DFT results

RaZrSi3O9 (space group P-6c2)
functional: r²SCAN
calculated band gap: 5.2 eV

Rb2CuAuS2 (space group C2/m)
functional: HSE06
calculated band gap: 2.3 eV

Zn7O2(AsO6)(AsO4) (space group Imma)
functional: r²SCAN
calculated band gap: 1.4 eV

LiLaNpO5 (space group C2/c)
functional: r2SCAN+U
calculated band gap: 2.5 eV